DFT results

Task: estimate the DFT-r2SCAN result for NdO6Sc2Y (R3) (remark: 4f moments left out).
Answer: net magnetic moment 0.00 μB per atom